First-principles data

Task: estimate the TASK on r2SCAN geometries result for F-43m GaP containing 3.9×10²⁰ cm⁻³ of Si_P defects (1.56% of P sites) (periodic charge-neutral doping, pristine r2SCAN lattice constants, SOC not included) (remark: not checked against measurements).
Answer: ratio of free-hole concentration to dopant concentration 1

Q: What does r2SCAN+rVV10 give for a Cl atom (bonded to Mo, and to Y of the surface; Cl-Mo 2.67 Å, Cl-surface Y 2.77 Å) of intact adsorbed MoO2Cl2 on bare bixbyite Y2O3(111) (coverage 0.52 per nm²) (remark: partly dissociated, with a bond stretched by over 18%; at best metastable, as a reacted form is lower)?
A: The height h above the top non-H atom of the adsorbate-free slab is 1.3 Å.

Q: What does r2SCAN+rVV10 give for a free-standing GeO2(101) thin film (rutile, P42/mnm, 6 cation layers) (2×1 in-plane cell, uptake of 6 H2O per face per 46 Å²) (remark: this method missed its lab check)?
A: The surface energy (mean of both faces, relative to the crystal and free H2O at 0 K) is -0.89 J m⁻² and the mean H2O uptake energy per molecule, relative to the adsorbate-free film (negative if downhill) is -1.425 eV.

Task: estimate the r2SCAN + T-matrix and Boltzmann transport result for V on C's site in 3C-SiC [F-43m] (charge +1, 2 unpaired electrons, V relaxed off the site, like an interstitial beside a vacancy, no free-carrier scattering, 1e20 defects/cm³) (remark: this method missed its lab check on dopants that give free carriers; the defect's scattering is probably a little low; leaves out scattering by the defect's spin or reorientation; may not be converged in the phonon mesh).
Answer: lattice thermal conductivity reduction at 300 K 67 % and 1/κ_defective − 1/κ_pristine at 300 K 4.0 m K/kW

Task: estimate the r²SCAN result for a Si dangling bond (backed by two Si and one O) with added NH2 near the interface of La-doped HfO2/SiO2 on Si(001) (0.4 Å inside the Si from interface 4, where its bottom (001) surface meets SiO2) (remark: one site in one model; its depth differs with its charge; this method missed its lab check).
Answer: N-H bond distance, charge state 0 1.009 Å, harmonic wavenumber of the N-H stretching vibration for charge state 0 3589 cm^-1, anharmonic N–H stretching frequency, charge state 0 3445 cm^-1, harmonic ω(N-D) at charge state 0 2623 cm^-1 and anharmonic N-D LVM wavenumber, q = 0 2545 cm^-1

Task: estimate the HSE06 on r2SCAN geometries result for a Ga atom (bonded to 4 O; 2.06 Å from the defect) at an O vacancy (charge +2; the missing O was bonded to 1 In and 2 Ga; nearest metals Ga at 2.1 Å, In at 2.3 Å, Ga at 3.1 Å, Ga at 3.5 Å and In at 3.6 Å) in amorphous In-Ga oxide (In:Ga = 1:5) (remark: such values missed their lab check; a learned potential made the glass; the sign means little, as η is near 1).
Answer: ⁷¹Ga quadrupolar coupling constant C_Q -24.9 MHz

Q: What does r2SCAN+rVV10 give for a loss peak (mostly the symmetric C-H stretch of CH3 bonded to Si) in the infrared difference spectrum (after less before, reacting groups only, field normal to the surface, 20 cm-1 line width) of the step O-SiMe3* + WF6 → O-WF5* + SiMe3F (earlier: SiMe3(NMe2) binds at O-H and loses NMe2 as HNMe2) on α-cristobalite SiO2(101) with a single-silanol density of 4.9 nm⁻² (1.6 nm² per periodic cell) (remark: such values missed their lab check in r2SCAN+rVV10; the product may have lower forms)?
A: The harmonic frequency is 3010 cm^-1.

Task: estimate the HSE result for vanadium replacing Al in rhombohedral LAO (total spin moment of 1 μB in the +1 charge state and 2 μB in the 0 charge state) (remark: such barriers missed their lab check, and real ones can be far lower).
Answer: classical electron trapping barrier from configuration-coordinate potential energy curves, defect charge +1 before capture 0.71 eV, Marcus barrier for electron capture in charge state +1 0.72 eV and nonradiative hole capture barrier in the Marcus approximation, charge state 0 before capture 0.69 eV